Calculated properties

Formula	Case	Method	Remark	⁶⁷Zn C_Q [MHz]
reduced-density amorphous InGaZnO4 (ρ = 5.24 g cm⁻³)	Zn atom (bonded to 4 O; 3.08 Å from the defect) at interstitial H (charge +1; as a hydroxyl; nearest metals Zn at 2.6 Å, In at 2.6 Å, In at 2.7 Å, Zn at 2.9 Å and Zn at 3.1 Å)	HSE06 on r2SCAN geometries	such values missed their lab check; a learned potential made the glass	20.4
amorphous In-Ga-Zn-O (In:Ga:Zn = 1:3:6)	Zn atom (bonded to 4 O; to 3 O without the defect; 3.98 Å from the defect) at an O vacancy (charge 0; the missing O was bonded to 1 Ga and 3 Zn; nearest metals Zn at 1.4 Å, Zn at 1.6 Å, Zn at 2.0 Å, Ga at 2.5 Å and Zn at 2.9 Å)	HSE06 on r2SCAN geometries	such values missed their lab check; a learned potential made the glass	41.3